Simulation summary

formula & case & theory & remark & result \\
\hline
the gas-phase reaction HfCp2Cl2 + cyclo[NHSiH2NHSiH2] → Hf(cyclo[NSiH2NHSiH2])CpCl2 + CpH & second reactant: a molecular model of a silazane ring of two Si; surface modeled: silicon nitride & PBE0-D3(BJ)//ωB97X-D3(BJ) & not checked against measurements; a structure keeps a stray imaginary mode & activation enthalpy at 298 K (from separated reactants, singlet path) 103.9 kJ/mol \\
the gas-phase reaction Al(CH3)2Cp → Al(CH3) + cyclo[CH(CH3)CHCHCHCH] & - & PBE0-D3(BJ) & the same calculation in ωB97M-V missed its lab check on main-group barriers & activation enthalpy at 298 K (one step) 299.1 kJ/mol; activation entropy at 298 K and 1 bar (one step) -24 J/(mol K) \\
gas-phase ligand-exchange reaction Al(C2H5)3 + Si2H6 → AlH(C2H5)2 + CH3CH2SiH2SiH3 & - & PBE0-D3(BJ)//ωB97X-D3(BJ) & not checked against measurements & activation enthalpy at 298 K (from separated reactants, singlet path) 63.4 kJ/mol \\
gas-phase reaction Al(CH3CH(CH2)CH3)2F → Al(CH3CH(CH2)CH3)(CH3)F + CH3CHCH2 & - & ωB97M-V//PBE0-D3(BJ) & this method missed its lab check on main-group barriers & activation enthalpy at 298 K (one step) 150.9 kJ/mol \\